DFT results

Q: What does WC give for VNa3Br6 (C2, #5)?
A: The maximum site-projected spin moment is 1.966 Bohr magnetons.

Task: estimate the r2SCAN+rVV10 result for ZnK4Sb2 (11-20) (R-3m, #166) (thickness t = 5.9 Å).
Answer: IP 2.26 eV

Task: estimate the HSE06 result for Be3HgTe3S (R3m).
Answer: calculated energy band gap 1.69 eV

Task: estimate the HSE06 result for Nb24Te7Br (R3) (close pair) (remark: doubtful: it includes the strain energy of another functional's geometry).
Answer: pair interaction energy E_int (negative values indicate attraction) -0.049 eV